Crystal  Symmetry  Functional  Atomic volume [Å^3/atom]
CuAgK2F6  P4/mmm  DFT (r2SCAN)  14.8